First-principles data

With HSE06, we obtain for cubic indium(III) oxide a 4th shortest O–In interatomic distance of 2.22 Å and a bond-stretching force constant k between O and its 4th closest In atom of 3.3 eV/Å².